DFT results

Within ωB97M-V/C-PCM//B3LYP-D4, the wet-etch step in which liquid water breaks the Si-C bond of SiF3-CH2CH2SiH3 (cluster model for SiC or SiCO) (pure water, 3 explicit water molecules added, via the associative pathway) (remark: this method missed its lab check) is found to have a Gibbs free energy of association of the separated reactants into the reactant complex at 25 °C of 31.6 kJ mol⁻¹, a free energy of TS1 with respect to the isolated reactants at 25 °C (Si–O formation with 2 H transfers) of 74.8 kJ mol⁻¹, a G(adduct intermediate) − G(separated reactants) at 25 °C of 45.1 kJ mol⁻¹, a ΔG(TS2) vs. separated reactants (Si–C scission, 3 H transfers, 25 °C) of 155.0 kJ mol⁻¹ and a Gibbs free energy of the product complex relative to the separated reactants at 25 °C of -46.4 kJ mol⁻¹.